When a neutral Ag vacancy in Ba2AgZn4Al3 (space group P-4m2) (40-atom cell, from the pure elements) is calculated with DFT (r2SCAN), the energy of formation is 0.72 eV.

When Li substituting for In (site 1 of 2) in gamma-InSe (space group R3m) (7.14% Li) is calculated with rVV10, the cell parameter a is 4.144 angstrom, the length of lattice vector c is 24.55 angstrom, the ⟨d⟩ from the doped site to its 4 NNs is 2.663 angstrom and the volume change per atom is -0.729 %.

When the (100) surface plane of UAsTe (space group P4/nmm, No. 129) (8.1 Å film) is calculated with DFT (LDA), the surface energy γ is 1.11 J/m2.

When Pb substituting for In (8-fold site) in La3Zn8In3 (space group C2/m) (1 in 6) is calculated with PET-OMat-S (machine-learned potential), the substitutional energy is 0.22 eV.

When PtNi$_{6}$Cu (space group P4/mmm, No. 123) is calculated with HISS, the magnetic moment is 0.73 μ_B/atom.

When a Se dopant on a Te site (SeTe) in nickel(II) telluride (space group R3m, No. 160) (1 in 15) is calculated with mBEEF, the DOS near E$_{F}$ (about ±0.4 eV) is 0.521 states/eV per atom.

When a neutral Ru vacancy (VRu) in LaRu$_{2}$SiAs (space group I4mm, No. 107) (25-atom cell) is calculated with optB88-vdW, the DOS near E$_{F}$ (about ±0.4 eV) is 0.513 states/eV per atom.

We ran DFT (r2SCAN) on the (110) surface plane of BaGa$_{2}$Al$_{4}$ (space group Cmmm, No. 65) (8.6 Å film) and found that its surface energy γ is 0.67 J/m2.

We ran OFR2 on LaTa$_{2}$Ir$_{2}$ (space group I4/mmm, No. 139) and found that its DOS near E$_{F}$ (about ±0.4 eV) is 0.610 states/eV per atom.

When a neutral S vacancy (VS) (site 6 of 7) in ordered NbMoS$_{3.5}$Se$_{0.5}$ (space group P3m1, No. 156) (36-atom cell) is calculated with r2SCAN+D3(BJ), the average displacement of first-nearest-neighbor atoms away from the defect site is 0.029 angstrom and the largest displacement magnitude among host-lattice atoms is 0.129 angstrom.

We ran hybrid DFT (HSE06) on the (001) surface of Ag7Cu2 (space group P-1) (12.0 Å film) and found that its DOS near E$_{F}$ (about ±0.2 eV) is 0.205 states/eV per atom.

When ordered In$_{0.5}$Al$_{0.5}$S (space group C2, No. 5) is calculated with PET-OMat-S (machine-learned potential) (remark: doubtful: it relaxed to a cell whose proportions differ from the given one's by over 8%), the formation energy from the elements is -0.80 eV/atom.

When BaMg$_{2}$S$_{3}$ (space group Immm, No. 71) is calculated with TPSS, the calculated E$_{g}$ is 2.04 eV.

When Sc$_{2}$NbZn (space group P4/mmm, No. 123) is calculated with SevenNet-l3i5 (machine-learned potential), the min. optical phonon freq. at Γ (imag. as negative) is 88.02 cm⁻¹.

We ran TM on Ge$_{7}$SbSSe$_{6}$Te (space group P1, No. 1) (close pair) (remark: doubtful: it includes the strain energy of another functional's geometry) and found that its E(pair) − E(isolated defects) is -0.102 eV.

When a neutral N interstitial (N$_\text{i}$) in Hf$_{4}$GeC$_{2}$Bi (space group P$\bar{6}$m2, No. 187) (32-atom cell) is calculated with hybrid DFT (HSE06), the DOS near E$_{F}$ (about ±0.4 eV) is 0.310 states/eV per atom.

When the (010) surface plane of K$_{2}$PtSb$_{2}$ (space group Cmcm, No. 63) (14.5 Å film) is calculated with HISS, the calculated E$_{g}$ (direct) is 1.307 eV.

We ran hybrid DFT (HSE06) on a neutral Ta vacancy (VTa) in TiTaAl$_{2}$ (space group P4/mmm, No. 123) (32-atom cell, from the pure elements) (remark: doubtful: it includes the strain energy of another functional's geometry) and found that its energy of formation is 1.49 eV.

We ran DFT (PBEsol) on Al substituting for Si (site 1 of 2) in Ge3Si2 (space group I-4m2) (1 in 20) and found that its substitutional energy is 0.44 eV.

We ran DFT (r2SCAN) on a Fe dopant on a Rh site (FeRh) in NbRhPtCu (space group I$\bar{4}$m2, No. 119) (1 in 8) and found that its cell parameter a is 3.923 angstrom, its length of lattice vector c is 7.507 angstrom, its ⟨d⟩ from the doped site to its 12 NNs is 2.719 angstrom and its volume change per atom is -0.237 %.

When a Pb dopant on a Ga site (PbGa) (14-fold site) in YRuGa$_{3}$ (space group Pm$\bar{3}$m, No. 221) (1 in 18) is calculated with r2SCAN+rVV10, the substitutional energy is -0.05 eV.

We ran DFT (PBEsol) on the (100) surface plane of RuCo$_{2}$Ni$_{3}$Al$_{6}$ (space group P2/m, No. 10) (12.1 Å film) and found that its work function Φ is 4.90 eV.

When a neutral Ti antisite on the Ru site (TiRu) (next to 6 Ru, 4 Sc and 4 Ti) in ScTi$_{2}$Ru$_{3}$ (space group P4/mmm, No. 123) (54-atom cell) is calculated with DFT (r2SCAN), the average displacement of first-nearest-neighbor atoms away from the defect site is 0.027 angstrom and the largest displacement magnitude among host-lattice atoms is 0.098 angstrom.

When a neutral Ga vacancy in Hf5Ga2N3 (space group R-3m) (40-atom cell, from the pure elements) is calculated with BEEF-vdW (remark: doubtful: it includes the strain energy of another functional's geometry), the energy of formation is 2.91 eV.